When Cr₄N (Cmmm, No. 65) is calculated with MACE-MPA-0 (machine-learned potential), the shear modulus (Hill average) is 99.33 GPa, the Young's modulus (Hill average) is 264.1 GPa, the Poisson's ratio (Hill average) is 0.329, the longitudinal speed of sound in a polycrystal is 7.427 km/s, the transverse speed of sound in a polycrystal is 3.747 km/s and the elastic Debye temperature is 572.6 K.
When Ru₃RhAu₄ (C222, No. 21) is calculated with PET-OMat-S (machine-learned potential), the shear modulus (Hill average) is 63.00 GPa, the Young's modulus (Hill average) is 170.8 GPa, the highest zone-centre vibration of the computed cell is 199.3 cm⁻¹, the energy of mixing from RhAu and RuAu in the I41/amd structure is 5.100 meV/atom, the Poisson's ratio (Hill average) is 0.356 and the longitudinal speed of sound in a polycrystal is 4.219 km/s.
We ran SevenNet-l3i5 (machine-learned potential) on NiVP₂ (P6₃/mmc, No. 194) and found that its shear modulus (Hill average) is 63.04 GPa, its Young's modulus (Hill average) is 171.2 GPa, its elastic constant C11 is 237.0 GPa, its elastic constant C12 is 149.9 GPa, its elastic constant C13 is 188.2 GPa and its elastic constant C33 is 344.3 GPa.
We ran MACE-MPA-0 (machine-learned potential) on Sc4PdNi2Cu (R-3m) and found that its shear modulus (Hill average) is 41.18 GPa, its Young's modulus (Hill average) is 108.4 GPa, its elastic constant C11 is 151.4 GPa, its elastic constant C12 is 70.07 GPa, its elastic constant C13 is 72.23 GPa and its elastic constant C33 is 150.3 GPa.
We ran PET-OMAD-S (machine-learned potential) on AuBS2 (P21) and found that its shear modulus (Hill average) is 35.79 GPa, its Young's modulus (Hill average) is 90.34 GPa, its Poisson's ratio (Hill average) is 0.262, its longitudinal speed of sound in a polycrystal is 4.143 km/s, its transverse speed of sound in a polycrystal is 2.352 km/s and its elastic Debye temperature is 300.2 K.
We ran PBEsol on rock-salt RbH and found that its shear modulus (Hill average) is 9.12 GPa, its Young's modulus (Hill average) is 21.98 GPa, its elastic constant C11 is 28.17 GPa, its elastic constant C12 is 4.57 GPa, its elastic constant C44 is 7.67 GPa and its highest zone-centre vibration of the computed cell is 577.3 cm⁻¹.
When MgBePH (P3m1, No. 156) is calculated with MACE-MPA-0 (machine-learned potential), the shear modulus (Hill average) is 29.96 GPa, the Young's modulus (Hill average) is 77.21 GPa, the elastic constant C11 is 154.9 GPa, the elastic constant C12 is 60.72 GPa, the elastic constant C13 is 30.29 GPa and the elastic constant C33 is 63.27 GPa.
We ran PET-OMat-S+D3(BJ) (machine-learned potential) on In2GaAlSb4 (I-4) and found that its shear modulus (Hill average) is 22.42 GPa, its Young's modulus (Hill average) is 57.88 GPa, its elastic constant C11 is 65.26 GPa, its elastic constant C12 is 36.42 GPa, its elastic constant C13 is 36.50 GPa and its elastic constant C33 is 65.68 GPa.
When Ga₃C (R3̄m, No. 166) is calculated with PET-OMat-S (machine-learned potential), the shear modulus (Hill average) is 32.58 GPa, the Young's modulus (Hill average) is 84.42 GPa, the elastic constant C11 is 164.6 GPa, the elastic constant C12 is 37.69 GPa, the elastic constant C13 is 35.79 GPa and the elastic constant C33 is 93.43 GPa.
We ran PBEsol on In₅AlAs₂Sb₄ (P3m1, No. 156) and found that its shear modulus (Hill average) is 21.84 GPa, its Young's modulus (Hill average) is 56.78 GPa, its elastic constant C11 is 79.17 GPa, its elastic constant C12 is 33.60 GPa, its elastic constant C13 is 27.75 GPa and its elastic constant C33 is 89.21 GPa.
We ran PET-MAD-S 1.6 (machine-learned potential) on Ir₅GaAl₄ (P4/mmm, No. 123) and found that its shear modulus (Hill average) is 108.5 GPa, its Young's modulus (Hill average) is 276.3 GPa, its elastic constant C11 is 322.8 GPa, its elastic constant C12 is 144.8 GPa, its elastic constant C13 is 144.6 GPa and its elastic constant C33 is 318.5 GPa.
When Ge₈S₃Se₄Te (R3m, No. 160) is calculated with PBEsol (remark: doubtful: it relaxed to a cell whose proportions differ from the given one's by over 8%), the shear modulus (Hill average) is 32.16 GPa, the Young's modulus (Hill average) is 79.19 GPa, the elastic constant C11 is 118.6 GPa, the elastic constant C12 is 27.00 GPa and the elastic constant C13 is 30.26 GPa.
We ran SevenNet-0 (machine-learned potential) on VRh₂ (Cmcm, No. 63) and found that its shear modulus (Hill average) is 41.60 GPa, its Young's modulus (Hill average) is 118.1 GPa, its Poisson's ratio (Hill average) is 0.420, its longitudinal speed of sound in a polycrystal is 5.409 km/s, its transverse speed of sound in a polycrystal is 2.012 km/s and its elastic Debye temperature is 283.3 K.
We ran PBEsol on SrPbHgO₂ICl (Cm, No. 8) and found that its shear modulus (Hill average) is 14.36 GPa, its Young's modulus (Hill average) is 37.02 GPa, its Poisson's ratio (Hill average) is 0.289, its longitudinal speed of sound in a polycrystal is 2.656 km/s and its transverse speed of sound in a polycrystal is 1.447 km/s.
We ran PBEsol on K₆Au₂IBr₃ (C2, No. 5) and found that its shear modulus (Hill average) is 6.76 GPa, its Young's modulus (Hill average) is 17.41 GPa, its Poisson's ratio (Hill average) is 0.287, its longitudinal speed of sound in a polycrystal is 2.462 km/s and its transverse speed of sound in a polycrystal is 1.345 km/s.
When Li2GeSe2Te (Imm2) is calculated with PET-OMAD-S (machine-learned potential), the shear modulus (Hill average) is 9.55 GPa, the Young's modulus (Hill average) is 25.64 GPa, the Poisson's ratio (Hill average) is 0.343, the longitudinal speed of sound in a polycrystal is 3.122 km/s, the transverse speed of sound in a polycrystal is 1.526 km/s and the elastic Debye temperature is 174.3 K.